According to DD-PBE0 on HSE06 geometries, Cl(i)-S(Si) in diamond cubic silicon (charge 0, spin 1/2, about Cs symmetry, nucleus: S with 2 Si at 2.18 Å, part of the defect, 3.28 Å from the atom with the most spin) (remark: the sign means little, as η is near 1) has a ³³S nuclear quadrupole coupling constant of -20.5 MHz.
At the DD-PBE0 on HSE06 geometries level, the point defect S(O) in monoclinic hafnium oxide (P21/c, No. 14) (charge -1, spin 1/2, on the O site with 3 Hf at a mean 2.08 Å, about C1 symmetry, nucleus: S with 3 Hf at 2.37 to 2.52 Å and 2 O at 2.66 to 2.70 Å, part of the defect, 2.39 Å from the atom with the most spin) shows a ³³S nuclear quadrupole coupling constant of -6.98 MHz and a net spin within the atom's Voronoi cell of 0.014 electrons.
At the DD-PBE0 on HSE06 geometries level, the point defect S(O) in IGZO (InGaZnO4) (P2/m, No. 10) (Ga and Zn ordered in rows, charge +1, spin 1/2, on the O site with 2 Ga and 2 Zn at a mean 2.03 Å, about Cs symmetry, nucleus: S with 2 Ga at 2.25 Å and 2 Zn at 2.27 to 2.46 Å, part of the defect and with the most spin) (remark: this charge is never the stable one) shows a ³³S nuclear quadrupole coupling constant of -27.4 MHz and a net spin within the atom's Voronoi cell of 0.570 electrons.